Calculated properties

MgZnGaAl<sub>3</sub>O<sub>8</sub> [R3m], (0001) plane strained biaxially by -1.6% | DFT (PBEsol) | cell volume per atom 9.5 A^3/atom
pyrite-type PdS2 [Pa-3] | r²SCAN+rVV10 | N(E) within ~0.4 eV of E<sub>F</sub> 0.544 states/eV per atom
Sr2H3I [P-3m1], +2% uniaxial strain along [1-100] | DFT (LDA) (remark: doubtful) | effective mass of electrons 0.52 mₑ
AgCu<sub>3</sub>O<sub>2</sub> [R-3m] | HSE06+D3(BJ) | computed bandgap 1.89 eV
GeS [R3m] | DFT (PBEsol) | elastic modulus C<sub>33</sub> 60.49 GPa | elastic modulus C<sub>44</sub> 54.60 GPa | VRH Poisson's ratio 0.205 | longitudinal acoustic velocity (polycrystalline average) 4.856 km/s | polycrystalline transverse sound velocity 2.957 km/s | Debye temperature (elastic) 362.2 K
Ta<sub>2</sub>NbN<sub>3</sub> [R32] | DFT (r2SCAN) | incompressibility 351 GPa
Cd<sub>2</sub>Sn<sub>4</sub>S<sub>3</sub>Se<sub>3</sub> [P2/m], in the Pb<sub>2</sub>Sn<sub>4</sub>S<sub>3</sub>Se<sub>3</sub> lattice | PBE0 | computed lowest direct band-gap energy E<sub>dir</sub> 1.206 eV
TiMoN<sub>2</sub> [P-3m1] | DFT (LDA) (remark: doubtful: it includes the strain energy of another functional's geometry) | ΔE relative to the P-6m2 ordered structure (12% unlike pairs) -26.59 meV atom⁻¹